DFT results

1. (101)-oriented α-cristobalite SiO2 with single ≡Si–OH groups at a surface concentration of 4.9 nm⁻², (1-ethyl-1,4-cyclohexadiene)(ethylbenzene)ruthenium adsorbed, simulation cell cross-section 1.63 nm²: transition-state theory on optB88-vdW//r²SCAN+rVV10 (remark: not checked against measurements) Arrhenius desorption activation energy of the intact molecule at 250 °C 1.02 eV, log10 of the molecular desorption rate constant in s⁻¹ at 150 °C 6.4, log10 of the molecular desorption rate constant in s⁻¹ at 250 °C 8.8, log10 of the molecular desorption rate constant in s⁻¹ at 350 °C 10.3, log10 of the molecular desorption rate constant in s⁻¹ at 450 °C 11.4
2. clean copper (111) surface, inhibitor layer of CF3C2H4SH (bound by CF3C2H4SH → C3H4SF3* + ½ H2), simulation cell cross-section 1.48 nm²: rev-vdW-DF2//r²SCAN+rVV10 (remark: r2SCAN+rVV10 missed its lab check on layers' densities and losses) coverage-dependent reaction energy per added molecule (0 to 0.7 molecules per nm²) -1.07 eV
3. wurtzite CoO(0001) with 5.7 bridging OH per nm² (a model of cobalt's native oxide), carrying the product of RuCp2 → C10H9Ru* + H* (by C-H scission, and then H2O leaves to the gas, taking the surface's OH with it), H2 adsorbed, 1.40 nm² cell: optB88-vdW//r²SCAN+rVV10 (remark: not checked against measurements; the precursor's own reaction is doubtful; this method nearly closes the oxide's gap) molecular adsorption energy, E(surface + molecule) − E(surface) − E(molecule) -0.10 eV
4. TiN(111) with the next layer's N sites all occupied by O, H on one in three O, and the product of WCl5 reacting at O-H* to give O-WCl4* and HCl, reaction WCl4* + H2 → WHCl3* + HCl, cell footprint 0.93 nm², gas pressure set to 10 Pa: transition-state theory on rev-vdW-DF2//r²SCAN+rVV10 (remark: not checked against measurements; a lower path may exist; the precursor's own reaction is doubtful) log10 of the net turnover frequency in s⁻¹ at 150 °C, neglecting competing reactions -10.8, log10 of the net turnover frequency in s⁻¹ at 250 °C, neglecting competing reactions -8.1, log10 of the net turnover frequency in s⁻¹ at 350 °C, neglecting competing reactions -6.4, log10 of the net turnover frequency in s⁻¹ at 450 °C, neglecting competing reactions -5.1
5. a-HfO2 (6.7 OH/nm²), bis(tert-butylimido)bis(dimethylamido)molybdenum adsorbed, simulation cell cross-section 2.39 nm²: transition-state theory on rev-vdW-DF2//r²SCAN+rVV10 (remark: not checked against measurements; one patch of a glass that a learned potential made) Arrhenius desorption activation energy of the intact molecule at 250 °C 1.09 eV, log10 of the molecular desorption rate constant in s⁻¹ at 150 °C 10.5, log10 of the molecular desorption rate constant in s⁻¹ at 250 °C 13.0
6. clean ruthenium (0001) surface, reaction [C6H17N2Si]* + CoCp2 → C5H5* + [C6H17N2Si]Co(C5H5)* (CoCp2 = bis(cyclopentadienyl)cobalt) at a full inhibitor layer of bis(dimethylamino)dimethylsilane (bound by SiMe2(NMe2)2 → SiC6H17N2* + ½ H2; 1.9 per nm²), simulation cell cross-section 1.57 nm²: rev-vdW-DF2//r²SCAN+rVV10 (remark: not checked against measurements; from a constrained structure, not a true saddle) transition-state energy referenced to the reactants at infinite separation 2.13 eV, energy barrier with respect to the adsorbed state 2.78 eV
7. hydroxylated h-La2O3(0001) with 10.0 OH nm⁻², tricarbonyl(trimethylenemethane)ruthenium adsorbed, cell footprint 1.20 nm², gas pressure set to 10 Pa: transition-state theory on rev-vdW-DF2//r²SCAN+rVV10 (remark: not checked against measurements; includes a rearrangement of the surface; the slab has a lower form; the surface has many forms, and lower ones may exist) log10(equilibrium coverage) of the molecularly adsorbed species at 250 °C, as a fraction of sites and with reactions neglected -8.4
8. (0001)-oriented β-Si3N4 surface functionalized with chlorine at 6.0 atoms/nm² and NH at 6.0 groups/nm², reaction Ru(dmbd)(CO)3 → Ru(dmbd)(CO)2* + CO (Ru(dmbd)(CO)3 = tricarbonyl(2,3-dimethylbutadiene)ruthenium), cell footprint 1.50 nm², gas pressure set to 10 Pa: transition-state theory on ωB97M-V//r²SCAN+rVV10 (remark: r2SCAN+rVV10 missed its lab check on sticking probabilities) log10 of the net turnover frequency in s⁻¹ at 150 °C, neglecting competing reactions -13.0, log10 of the net turnover frequency in s⁻¹ at 250 °C, neglecting competing reactions -10.6, log10 of the net turnover frequency in s⁻¹ at 350 °C, neglecting competing reactions -8.9, log10 of the net turnover frequency in s⁻¹ at 450 °C, neglecting competing reactions -7.7
9. (2×1) oxygen-covered W(110) surface (½ ML in threefold sites), full inhibitor layer of butanethiol (bound by BuSH → C4H9S* + ½ H2), A = 1.70 nm², θ = 5.3 molecules nm⁻²: r²SCAN+rVV10 Φ 3.27 eV
10. Si(100)-(2×1):Cl with one Cl per dimer atom, reaction SnCl4 → SnCl3* + Cl* (opening one of the surface's Si-Si bonds), cell footprint 1.18 nm², gas pressure set to 10 Pa: transition-state theory on optB88-vdW//r²SCAN+rVV10 (remark: r2SCAN+rVV10 missed its lab check on sticking probabilities; an approximate top, which may be no true saddle; its electronic state is in doubt; with estimated vibrations) Arrhenius E_a of the reaction from the adsorbed state at 250 °C 1.74 eV, log10[k(250 °C)/s⁻¹] for the adsorbed precursor state reacting -4.0, log10 of the rate constant of the reverse reaction in s⁻¹ at 250 °C 9.4, log10 of the one-way (forward) rate per site in s⁻¹ at 250 °C, with no reverse reaction -12.7
11. Si(110) fully terminated by H, one per topmost Si atom, versus a-SiO2 bearing 4.1 OH nm⁻², initial uptake of tricarbonyl(trimethylenemethane)ruthenium with no inhibitor, precursor pressure at the surface 10 Pa: transition-state theory on rev-vdW-DF2//r²SCAN+rVV10 (no better than guessing on published processes) (remark: this method missed its lab check on sticking probabilities; first steps on ideal surfaces, not a film's selectivity; one patch of a glass that a learned potential made; the limits are for a further step that takes 1 s or no time; the reference surface relaxed to a lower form; the slab has a lower form; this approach missed its lab check on selectivity) lower bound of log₁₀(r_A/r_B) with A = H-terminated Si(110) and B = SiO2 at 150 °C -11.5, lower bound of log₁₀(r_A/r_B) with A = H-terminated Si(110) and B = SiO2 at 250 °C -10.2, lower bound of log₁₀(r_A/r_B) with A = H-terminated Si(110) and B = SiO2 at 350 °C -8.3, maximum estimated log10 of the H-terminated Si(110) to SiO2 uptake-rate ratio at 150 °C -10.1, maximum estimated log10 of the H-terminated Si(110) to SiO2 uptake-rate ratio at 250 °C -5.6, maximum estimated log10 of the H-terminated Si(110) to SiO2 uptake-rate ratio at 350 °C -2.4
12. Si0.5Ge0.5(100), with OH on each dimer's Si and H on its Ge, on alternate sides of the row, tricarbonyl(trimethylenemethane)ruthenium adsorbed, 1.22 nm² cell: transition-state theory on rev-vdW-DF2//r²SCAN+rVV10 (remark: not checked against measurements; one random arrangement of the alloy) log10 of the molecular desorption rate constant in s⁻¹ at 150 °C 12.2
13. bare molybdenum(110) versus amorphous SiO2, OH coverage 4.1 nm⁻², initial uptake of dimethylbis(methylcyclopentadienyl)hafnium with no inhibitor, precursor pressure at the surface 10 Pa: transition-state theory on rev-vdW-DF2//r²SCAN+rVV10 (no better than guessing on published processes) (remark: this method missed its lab check on sticking probabilities; first steps on ideal surfaces, not a film's selectivity; one patch of a glass that a learned potential made; the slab has a lower form; this approach missed its lab check on selectivity; uptake on Mo(110) may be too high) log10 of the uptake rate ratio of Mo(110) to SiO2 at 150 °C 1.4, log10 of the uptake rate ratio of Mo(110) to SiO2 at 250 °C 2.3, log10 of the uptake rate ratio of Mo(110) to SiO2 at 350 °C 2.9
14. amorphous Si2N2O with 1.7 NH2, 3.4 OH and 3.4 NH per nm², reaction O-[C3H9Si]* + Ru(EtCp)2 → O-Ru(EtCp)* + [C3H9Si]EtCp (Ru(EtCp)2 = bis(ethylcyclopentadienyl)ruthenium) at a full inhibitor layer of (dimethylamino)trimethylsilane (bound by SiMe3(NMe2) + H* → SiC3H9* + C2H7N; 2.5 per nm²), less one molecule per cell,, 1.18 nm² cell: rev-vdW-DF2//r²SCAN+rVV10 (remark: not checked against measurements; its edge-sharing tetrahedra may be unusually reactive; one patch of a glass that a learned potential made; the slab has a lower form) reaction energy from the separated reactants to the adsorbed products 3.06 eV, net reaction energy with reactants and products at infinite separation 3.37 eV
15. bare Mo(110), reaction MoCl5 → MoCl4* + Cl* at a full inhibitor layer of hexanethiol (bound by HexSH → C6H13S* + ½ H2; 5.9 per nm²), 1.54 nm² cell, gas at 10 Pa: transition-state theory on rev-vdW-DF2//r²SCAN+rVV10 (remark: not checked against measurements; each molecule is taken to wait as the bound ion; from a constrained structure, not a true saddle; the adsorbed precursor is ionized, so this holds only at about one per cell; the inhibitors move aside, over an unknown barrier; the top may be a constrained point on the way into the layer; with estimated vibrations) log10[k(400 °C)/s⁻¹] for the adsorbed precursor state reacting -8.8
16. bare tetragonal W2N(001), of the β-Mo2N type, reaction MoCl5 → MoCl3* + Cl* + Cl* (in which further bonds part too), 1.46 nm² cell: r²SCAN+rVV10 (remark: not checked against measurements; other bonds change too; the slab has a lower form) ΔE, separated reactants → adsorbed products, annealed surface -8.47 eV
17. amorphous TiO2 with 4.1 OH per nm², carrying the product of O-H* + Ru(chd)(CO)3 → O-Ru(CO)3(chd·H)*, H2 adsorbed, cell footprint 1.46 nm², gas pressure set to 10 Pa: transition-state theory on r²SCAN+rVV10 (remark: not checked against measurements; one patch of a glass that a learned potential made) log10(equilibrium coverage) of the molecularly adsorbed species at 250 °C, as a fraction of sites and with reactions neglected -8.3
18. hydroxylated rutile SnO2 (110) slab with 4.7 terminal OH/nm² and 4.7 bridging OH/nm², reaction O-H* + HfCp(NMe2)3 → O-Hf(C5H5)(NMe2)2* + HNMe2 (HfCp(NMe2)3 = (cyclopentadienyl)tris(dimethylamido)hafnium), cell footprint 1.29 nm², gas pressure set to 10 Pa: transition-state theory on optB88-vdW//r²SCAN+rVV10 (remark: r2SCAN+rVV10 missed its lab check on sticking probabilities; an upper limit; no saddle was found; sensitive to the slab's thickness) log10 of the reaction probability at 250 °C 0.0